Formula & Space group & Method & Formation enthalpy [eV atom⁻¹] & lab value \\
\hline
BaEr$_{2}$Se$_{4}$ & Pnma & r²SCAN+rVV10 & -2.3 & - \\
Ti2Fe3Ga & P63/mmc & r²SCAN & -0.3 & - \\
LaRuGa$_{4}$ & Cmcm & r²SCAN & -0.5 & - \\
Y$_{2}$Pt$_{6}$Ge & C2/m & r²SCAN & -1.0 & - \\
YAu$_{2}$Zn$_{3}$ & P6/mmm & r²SCAN & -0.5 & - \\
NbRh$_{5}$Ge & P4/mmm & r²SCAN & -0.5 & - \\
potassium tetrasulfide & I$\bar{4}$2d & r²SCAN+rVV10 & -0.8 & K2S4 (orthorhombic): formation enthalpy -472 kJ/mol \\
C4H12CuN2O6 & C2/c & r²SCAN+rVV10 & -0.7 & - \\
NiAl$_{2}$S$_{4}$ & R$\bar{3}$m & r²SCAN+rVV10 & -1.0 & - \\
magnesium hafnate & R$\bar{3}$ & r²SCAN & -3.4 & - \\
SrPtZn2 & R3m & r²SCAN & -0.6 & - \\
Ba$_{3}$Pt$_{3}$Ga & C2/m & r²SCAN & -0.8 & - \\
CuRhSe$_{2}$ & R$\bar{3}$m & r²SCAN & -0.3 & - \\
Fe$_{3}$B$_{4}$ & Immm & r²SCAN & -0.2 & - \\
Sc$_{7}$GaS$_{5}$ & Cmcm & r²SCAN & -1.8 & - \\
GeSiCl & P$\bar{3}$m1 & r²SCAN+rVV10 & -0.6 & - \\